{"compound": "CuCd2GaTe4", "space_group": "I-42m", "method": "DFT-HSE06", "valence band complexity factor Nv*K* from HSE06": 0.9, "smallest principal hole effective mass (HSE06) [m₀]": 0.47, "maximum effective mass of holes over all directions with the HSE06 hybrid functional [m₀]": 0.51, "min[E_VB1(k) − E_VB2(k)] for the top two valence bands near the VBM (HSE06) [eV]": 0.06, "assured valence-band Fermi surface complexity factor Nv*K* from HSE06": 0.9, "assured DOS mass md* for holes from HSE06 [m₀]": 0.44}
{"compound": "ZrZnGa2(111) slab", "space_group": "P4/mmm", "method": "RPA, on RPBE's structures", "ΔE_ads of CO at the RPA level [eV]": -1.10}
{"compound": "Tm2InTe", "space_group": "P4/mmm", "method": "r2SCAN+rVV10", "formation energy [eV per atom]": -0.83}
{"compound": "HfGeTe", "space_group": "P4/nmm", "method": "DFT-PBEsol", "shear modulus of elasticity [GPa]": 68, "modulus of elasticity [GPa]": 167}